Computed values

Compound; Case; Functional; Remark; Result
Si(111):H (1 H per top Si); "etch step (*Si)Si(OH)3 + H2O(g) → *SiH + Si(OH)4(g) (H2O breaking the last Si-Si back bond; once the site has reacted with 2 H2O), 1.15 nm² surface cell"; r²SCAN+rVV10; -; "vibrational zero-point correction to ΔE‡ with respect to the pre-reaction adsorption complex 0.01 eV; transition-state ZPVE relative to that of the separated reactants 0.12 eV; ZPE correction to the reactant adsorption energy 0.11 eV"
amorphous SiO2 with 4.1×10¹⁴ OH/cm²; "reaction O-H* + O-SiH3* → (O)2SiH2* + H2 (later ligand exchange; following O-H* + SiH3(NiPr2) → O-SiH3* + HNiPr2; the grafted Si is bonded to one O of the surface), 1.45 nm² surface cell"; r²SCAN+rVV10; one patch of a glass that a learned potential made; "zero-point energy difference between transition state and initial state -0.13 eV; change in zero-point energy on reaction to the separated products -0.20 eV"
clean 2×1-reconstructed Si(001) with two top layers of Ge; reaction GeH4(g) → GeH3* + H* (dissociative adsorption) at the two atoms of one dimer (bare Ge and bare Ge), 2.36 nm² surface cell; r²SCAN+rVV10; -; "ΔE_ZPE of the intrinsic activation barrier (adsorbed state → TS) -0.05 eV; change in the transition-state energy on including ZPE, versus separated reactants -0.03 eV; zero-point energy correction to the adsorption energy before reaction 0.02 eV; zero-point energy correction to the reaction energy from the separated reactants to the product 0.03 eV"